formula, case, functional, maximum C-W-O angle [°]
gaseous W(CO)5(OH2)⁺, "doublet, cation of: aquapentacarbonyltungsten", ωB97X-D3(BJ), 180